First-principles data

At the PET-MAD-S 1.6 (machine-learned potential) level, CuAgAl2Te4 (Aem2) shows a transverse speed of sound in a polycrystal of 1.829 km/s and an elastic Debye temperature of 198.5 K.
According to PET-OMAD-S (machine-learned potential), orthorhombic SnZnCuAgTe4 (Ama2) has a transverse speed of sound in a polycrystal of 1.538 km/s and an elastic Debye temperature of 166.4 K.
According to DFT-PBEsol, orthorhombic AlInZnZr (Pmmm) has a transverse speed of sound in a polycrystal of 3.148 km/s and an elastic Debye temperature of 396.4 K.
According to DFT-PBEsol, tetragonal In3Ir4Fe (P4/mmm) has a transverse speed of sound in a polycrystal of 2.171 km/s and an elastic Debye temperature of 290.0 K.
At the DFT-PBEsol level, Zn3Se2Te (I-4m2) shows a transverse speed of sound in a polycrystal of 2.192 km/s and an elastic Debye temperature of 252.2 K.
At the DFT-HSE06 level, monoclinic Ag2SrTe2 (C2/c) shows a transverse speed of sound in a polycrystal of 1.395 km/s and an elastic Debye temperature of 147.3 K.
At the PET-OMat-S (machine-learned potential) level, orthorhombic PtPdV (Fmm2) shows a transverse speed of sound in a polycrystal of 2.584 km/s and an elastic Debye temperature of 352.3 K.
According to DFT-PBEsol, orthorhombic AlZn2NS2 (Cmc21) has a transverse speed of sound in a polycrystal of 3.433 km/s and an elastic Debye temperature of 453.7 K.
At the DFT-r2SCAN level, tetragonal Ni5Mn4 (I4/mmm) (remark: not the ground state) shows a transverse speed of sound in a polycrystal of 3.000 km/s and an elastic Debye temperature of 431.7 K.
According to DFT-PBEsol, tetragonal AuMg2CrN (P4/mmm) (remark: not the ground state) has a transverse speed of sound in a polycrystal of 2.901 km/s and an elastic Debye temperature of 396.9 K.
According to GFN1-xTB (tight binding), tetragonal B2AsP (P-4m2) has a transverse speed of sound in a polycrystal of 5.581 km/s and an elastic Debye temperature of 788.3 K.
According to SevenNet-l3i5 (machine-learned potential), monoclinic CdCa2O3 (C2/c) has a transverse speed of sound in a polycrystal of 3.455 km/s and an elastic Debye temperature of 475.7 K.
At the PET-MAD-S 1.6 (machine-learned potential) level, Ga2Al4P3Sb3 (Pmm2) shows a transverse speed of sound in a polycrystal of 2.993 km/s and an elastic Debye temperature of 340.7 K.
At the DFT-PBEsol level, monoclinic SrBaO4 (C2/m) shows a transverse speed of sound in a polycrystal of 2.375 km/s and an elastic Debye temperature of 316.8 K.
At the DFT-PBEsol level, rhombohedral MnTlF6 (R-3) shows a transverse speed of sound in a polycrystal of 1.526 km/s and an elastic Debye temperature of 198.1 K.
According to SG4, Ba3SiS (Imma) has a transverse speed of sound in a polycrystal of 1.577 km/s and an elastic Debye temperature of 156.1 K.